Simulation summary

[DFT-r2SCAN] dhcp copper (remark: without LO-TO splitting): ω_max(Γ) = 260 1/cm
[revTPSS] GaB3P4 [P-43m, No. 215]: E_f = -0.2 eV atom⁻¹